| Compound | Space group | Functional | Result |
|---|---|---|---|
| Mn2Pd6Cu | P42/mnm | r²SCAN | mean Bader charge (Mn) 0.95 e; mean Bader charge (Pd) -0.35 e; mean Bader charge (Cu) 0.17 e |
| C6H10N4O8S2Zn | P-1 | HSE06 | calculated least direct gap 6.22 eV; calculated band gap with spin-orbit coupling 6.19 eV |
| La2GeBi | Cmcm | r2SCAN+rVV10 | formation energy -1.0 eV per atom |
| Sc3PdPtIn3 | P-6 | r²SCAN | field gradient Vzz (Sc) 3.32 ×10²¹ V/m²; field gradient's asymmetry (Sc) 0.29; quadrupole coupling size (Sc) 17.6 MHz; highest NQR line (Sc) 3.75 MHz; field gradient Vzz (Pd) 10.4 ×10²¹ V/m²; field gradient's asymmetry (Pd) 0.00 |
| HfZr3O8 | I-42m | r²SCAN | field gradient Vzz (Hf) 15.5 ×10²¹ V/m²; field gradient's asymmetry (Hf) 0.00; quadrupole coupling size (Hf) 1261 MHz; highest NQR line (Hf) 270 MHz |
| GaBr2 | Pnna | r2SCAN+rVV10 | elastic constant (C44) 4.6 GPa; elastic constant (C55) 5.6 GPa; elastic constant (C66) 8.6 GPa |
| Ti3Mn3Ge2Si | P-62m | r²SCAN | formation energy -0.6 eV per atom |
| Mo4Mn3 | P6/mmm | r²SCAN | magnetic moment 0.0 μB per atom |
| Pd5Cu | Cmmm | r²SCAN | calculated band gap 0.0 eV |
| C14H10F4I2N6 | P21/c | r2SCAN+rVV10 | formation energy -0.2 eV per atom |
| Pd3PtSb | C2/m | r²SCAN | mean Bader charge (Pd) -0.12 e; mean Bader charge (Pt) -0.40 e; mean Bader charge (Sb) 0.76 e |
| C4H4Mn3O10P2 | P-1 | r2SCAN+U+rVV10 shifted to the HSE06 gap | refractive index at 589 nm (at 27° from b) 1.67; refractive index at 589 nm (at 22° from a) 1.74; refractive index at 589 nm (at 24° from c) 1.75 |
| SrNi4Ga8 | I4/mmm | r²SCAN | nearest neighbours (Ni–Ga) 2.51 Å; nearest neighbours (Sr–Ga) 2.98 Å |
| NiRh4ZnGa2 | P4/mmm | r²SCAN | log moment slope with log volume 0.86; hydrostatic bulk modulus 214 GPa |
| NdTe2 | P4/nmm | r2SCAN+rVV10 | states at the Fermi level per eV per atom of its element (Nd 5d) 0.13; states at the Fermi level per eV per atom of its element (Te 5s) 0.011; states at the Fermi level per eV per atom of its element (Te 5p) 0.19 |
| La2Pd6Sb3 | P-62m | r²SCAN | shear modulus 27.9 GPa; Young's modulus 76.6 GPa; Poisson ratio 0.37; density 8.88 g/cm³; hydrostatic bulk modulus 98.1 GPa; universal anisotropy index 0.16 |